Computed values

We ran r²SCAN+rVV10 on the reaction H* + H* → H2(g) (recombinative desorption; both atoms leave one Si atom) with both atoms from the first of two neighbouring top atoms that aren't dimerised (SiH-H and SiH-H) on H-covered Si(001)-2×1, strained by +1.5% in its plane (2.44 nm² cell) and found that its zero-point correction to the activation barrier is -0.06 eV and its zero-point energy correction to the reaction energy to the separated products is -0.15 eV.